With GGA-PBE, we obtain for Li2PbO2 [C2/c] a mean distance from the Li site to its 2 nearest neighbours of 1.854 Å.
Calculations on LiCo₂AlO₄ [C2/m] with GGA-PBEsol yield a mean distance from the Li site to its 2 nearest neighbours of 2.005 Å.